Calculated properties

Within DFT-PBE, Sn$_{4}$Ge$_{3}$ (space group C2/m, #12) is found to have a lattice parameter a of 13.49 Å, a cell length b of 4.368 Å, a lattice parameter c of 6.744 Å, a crystal density of 6.444 g/cm3, a ⟨d$_{NN}$⟩ of 2.929 Å and a ∠(a, c) of the conventional cell of 116.0 °.